[r2SCAN] TaGe in P-6m2: enthalpy of formation = -0.1 eV atom⁻¹